Calculated properties

| crystal | symmetry | case | theory | result |
|---|---|---|---|---|
| magnesium silicide | No. 189 | - | DFT-r2SCAN | density of states within about 0.2 eV of the Fermi level 0.197 states/eV per atom |
| HgCs2GeCl6 | No. 225 | - | PET-MAD-S 1.6 (machine-learned potential) | volume 30 Å³ per atom |
| Zr2N2Te | No. 194 | - | MS-PBEl | density of states within about 0.2 eV of the Fermi level 0.102 states/eV per atom |
| rocksalt lanthanum antimonide | - | - | SCAN | density of states within about 0.4 eV of the Fermi level 0.142 states/eV per atom |
| YInS3 (yttrium indium sulfide) | No. 161 | - | DFT-PBEsol | mean electronic relative permittivity 7.855; long-wavelength refractive index (mean over directions) 2.803; birefringence (extraordinary less ordinary index) -0.006 |
| Nb-Ir-Pt compound Nb2IrPt5 | No. 139 | -2% uniaxial strain along [100] | DFT (LDA) | density of states within about 0.2 eV of the Fermi level 0.967 states/eV per atom |
| LuCuGe (lutetium copper germanide) | No. 186 | - | PET-MAD-S 1.6 (machine-learned potential) | elastic constant C44 70.48 GPa; Poisson's ratio (Hill average) 0.271; longitudinal speed of sound in a polycrystal 4.043 km/s; transverse speed of sound in a polycrystal 2.266 km/s; elastic Debye temperature 288.6 K |
| ZrTaSi2Te2 | Imma | - | HSE06+D3(BJ) | theoretical band gap 0.0 eV |